DFT results

Q: What does transition-state theory on r2SCAN+rVV10 give for the reaction O-H* + HBpin → O-B(pin)* + H2 (HBpin = pinacolborane) on methylated a-SiO$_2$ slab modeling SiOCH, bearing 2.8 Si-CH$_3$ groups and 1.4 OH groups per nm² (1.45 nm² slab cell, gas phase at 10 Pa) (remark: this method missed its lab check on sticking probabilities; one patch of a glass that a learned potential made; the slab may have a lower form)?
A: The E$_a$(from adsorbed state, 250 °C) in the Arrhenius rate law is 1.55 eV, the log₁₀ of the Arrhenius prefactor for the surface reaction starting from the adsorbed state, in s⁻¹, at 250 °C is 12.5, the log10[k(250 °C)/s⁻¹] for the adsorbed precursor state reacting is -2.5, the log10(k_−1/s⁻¹) for the reverse step at 250 °C is -11.8 and the base-10 logarithm of the reactive sticking coefficient, 250 °C is -13.5.

Q: What does transition-state theory on rev-vdW-DF2//r2SCAN+rVV10 give for the reaction O-H* + Ru(EtCp)(NC4H4) → O-Ru(EtCp)* + pyrrole (Ru(EtCp)(NC4H4) = (ethylcyclopentadienyl)(pyrrolyl)ruthenium) on β-Si3N4(0001) with 6.0 OH and 6.0 NH per nm² (1.50 nm² cell, gas at 10 Pa) (remark: this method missed its lab check on sticking probabilities; the slab has a lower form)?
A: The E$_a$(from adsorbed state, 250 °C) in the Arrhenius rate law is 1.13 eV, the log10[k(250 °C)/s⁻¹] for the adsorbed precursor state reacting is 2.3, the log10(k_−1/s⁻¹) for the reverse step at 250 °C is 10.3 and the base-10 logarithm of the reactive sticking coefficient, 250 °C is -8.9.